compound & functional & result \\
\hline
Cu(CH3C(CH2)CH3) adsorbed on Al/Cu-terminated θ-CuAl2(101) & rev-vdW-DF2 & nearest surface Al distance from adsorbate Cu 2.49 Å; shortest Cu_ads–Cu_surf distance 2.59 Å; internal Cu-C bond length of the adsorbate 2.22 Å; longest C-C bond length in the adsorbate 1.50 Å \\
Cu(CH3CH(CH2)CH3) adsorbed on Al/Cu-terminated η2-CuAl(001) (axes b < c < a) & rev-vdW-DF2 & nearest surface Al distance from adsorbate Cu 2.44 Å; shortest Cu_ads–Cu_surf distance 2.49 Å; nearest surface Al distance from adsorbate C 2.18 Å; internal Cu-C bond length of the adsorbate 2.11 Å; longest C-C bond length in the adsorbate 1.54 Å \\